First-principles data

- Pb₄Te₃Se (Pm3̄m, cubic): MACE-MPA-0 (machine-learned potential) formation energy -0.44 eV/atom